Compound & Space group & Case & Functional & a$_{iso}$(¹¹B) [MHz] & A$_{dip}$(¹¹B) (A∥ = A$_{iso}$ + 2A_dip) [MHz] & ¹¹B quadrupolar coupling constant C$_Q$ [MHz] & Spin-up minus spin-down electron count in the atom's Voronoi cell [electrons] \\
\hline
h-BN & P63/mmc & C on N's site next to a vacancy of N, at the measured lattice, charge +1, spin 1/2, about Cs symmetry, nucleus: B with 2 N at 1.40 to 1.41 Å, 2.85 Å from the atom with the most spin & PBEsol on HSE06 geometries & -3.57 & 0.50 & -3.72 & -0.001 \\
sinoite (disilicon dinitride oxide) & - & boron dopant on a silicon site paired with an oxygen antisite on the nitrogen site, charge +1, spin 1/2, about C1 symmetry, nucleus: B with 1 O at 1.35 Å and 2 N at 1.44 to 1.55 Å, part of the defect, 1.55 Å from the atom with the most spin & PBEsol on HSE06 geometries & -11.6 & 1.62 & 3.30 & -0.004 \\